compound	case	functional	W–C distance (bond broken in the reaction) [Å]	Mayer bond index of the W-C bond that the reaction cleaves	H–N distance (bond broken in the reaction) [Å]	Mayer bond index of the H-N bond that the reaction cleaves	separation of the tungsten and nitrogen atoms between which the reaction forms a bond [Å]	Mayer bond order of the W–N bond formed in the reaction
prereaction complex for gas-phase formation of W(CH3)4(NH2)2 and CH4 from W(CH3)5(NH2) and NH3 by protonolysis	singlet state	ωB97X-D3(BJ)	2.24	1.00	1.01	0.95	2.31	0.48